Computed values

compound; symmetry; case; theory; remark; result
AlF3/α-AlF3(01-12) with one AlF3 unit added; -; ligand transfer F* + Zn(CH3)2 → CH3* + ZnF(CH3), which hands CH3 to the added Al atom (originally bonded to 5 F), 1.92 nm² cell; rev-vdW-DF2//r2SCAN+rVV10; not checked against measurements; "energy of the most stable bound state found, relative to the separated reactants -1.46 eV; reaction energy from the deepest bound state found to the separated products 2.06 eV"
an S vacancy with added H near the interface of amorphous SiO2 on monolayer MoS2; -; 1.5 Å into the monolayer MoS2 from interface 1; HSE06+D3(BJ); "one site in one model; this method missed its lab check"; a_iso (95Mo, atom with the most spin, q = -1) 27.5 MHz
RuSi (ruthenium monosilicide); No. 221; bound I–vacancy pair, with the vacancy on the Ru site,; RPBE on rescaled r2SCAN geometries; "not checked against measurements; the small cell strains the interstitial, raising its energy"; "log10 of the vacancy-to-host-atom ratio at which half of the iodine is trapped at 100 °C -64.0; log10 of the vacancy-to-host-atom ratio at which half of the iodine is trapped at 400 °C -35.2; log10 of the vacancy-to-host-atom ratio at which half of the iodine is trapped at 800 °C -21.8"
amorphous InGaZnO_x (In/Ga/Zn molar ratio 2/1/1); -; "Zn atom (bonded to 4 O; 3.10 Å from the defect) at an O vacancy (charge +2; the missing O was bonded to 1 In and 2 Ga; nearest metals Ga at 1.7 Å, Ga at 2.2 Å, In at 2.3 Å, Zn at 3.1 Å and In at 3.3 Å)"; HSE06 on r2SCAN geometries; "such values missed their lab check; a learned potential made the glass; includes a lasting rearrangement of the glass"; ⁶⁷Zn quadrupolar coupling constant C_Q 46.1 MHz
h-boron nitride; No. 194; complex of antisite B on the N sublattice and a vacancy on the N sublattice, at the measured lattice, charge 0, spin 1/2, about Cs symmetry, nucleus: B with 2 N at 1.43 to 1.44 Å and 1 B at 1.58 Å, 1.58 Å from the atom with the most spin; HSE06 hybrid DFT; in a test radical the isotropic part was over 25% off the all-electron value; "isotropic hyperfine parameter a for ¹¹B -15.2 MHz; dipolar hyperfine coupling T of ¹¹B (A∥ = a_iso + 2T) 2.50 MHz"
periclase (magnesium monoxide); -; complex of a Ga atom occupying a Mg lattice site and a Sc atom occupying a Mg lattice site, in its lowest form at each charge; DD-r2SCAN; "the pair may not be bound; not checked against measurements"; "charge-state +2 relaxation volume, Fermi level pinned to the valence band edge 5.4 Å³; relaxation volume ΔV_rel of the +2 charge state, Fermi energy at the conduction band edge 26.1 Å³; min. slope of formation energy vs. (001) biaxial tensile strain across orientational variants of the defect, q = +2, E_F = VBM -90 meV/%; maximum dE_f/dε over defect orientations for biaxial tensile strain in the (001) plane, q = +2, E_F at the VBM -83 meV/%; rate of change of the formation energy with uniaxial-stress tensile strain along [110], q = +2, Fermi energy at the valence band edge, lowest value over orientations -44 meV/%; formation energy change per unit tensile strain under [110] uniaxial stress, highest value over orientations, q = +2, E_F at the valence band maximum -39 meV/%"
CHC(CH)N adsorbed on Co/Si-terminated CoSi2(110); -; -; optB88-vdW//rev-vdW-DF2; the same calculation in rev-vdW-DF2 missed its lab check; formation energy E_f with respect to gaseous CH4, NH3 and H2 3.07 eV
fully H-terminated diamond(111) (1 ML, one H per top-layer C); -; etch step (*C)3CH + NF2(g) → (*C)3C• + NHF2(g) (NF2• taking H), 0.88 nm² cell; r2SCAN+rVV10; charges from the smooth valence density; "atoms-in-molecules charge on the reacting carbon atom in the transition structure -0.14 e; atoms-in-molecules charge on the reacting hydrogen atom in the transition structure 0.34 e; atoms-in-molecules charge on the reacting nitrogen atom in the transition structure 0.29 e"
OH/H-terminated Si0.5Ge0.5(100), OH on the dimer Si and H on the dimer Ge, alternating sides along the row; -; reaction O-H* + AlMe3 → O-AlMe2* + CH4 (first ligand exchange), 1.22 nm² cell; ωB97M-V//r2SCAN+rVV10; "r2SCAN+rVV10 missed its lab check on barriers; one random arrangement of the alloy"; "transition-state energy relative to the adsorbed state 0.75 eV; transition state energy with respect to the isolated reactants -0.67 eV; barrier for the back reaction of the adsorbed products 1.64 eV"
reaction Rh(EtCp)(cod)* → Rh(cod)* + (EtCp)* on Rh(211) precovered with 7.9 O per nm²; -; 1.78 nm² cell, cod: 1,5-cyclooctadiene; rev-vdW-DF2; "this method missed its lab check on clean surfaces' barriers; any barrier to entering the layer is left out"; E_a,app (from the gas-phase reactant) -0.49 eV
a-In-Ga-O (cation ratio In:Ga = 1:5); -; "In atom (bonded to 6 O; 2.81 Å from the defect) at interstitial H (charge -1; as H on metal; nearest metals Ga at 1.7 Å, In at 1.8 Å, Ga at 2.3 Å, In at 2.8 Å and Ga at 3.6 Å)"; HSE06 on r2SCAN geometries; "such values missed their lab check, which had only other elements; a learned potential made the glass; usually not the lowest form at this charge"; ¹¹⁵In quadrupole coupling C_Q (eQV_zz/h) 248 MHz
single H2 molecule on ideal (defect-free) free-standing 1H-WSe2 monolayer; -; -; r2SCAN+rVV10; r2SCAN+rVV10 missed its lab check on the few such cases measured; physisorption energy E_phys (negative if exothermic) -0.034 eV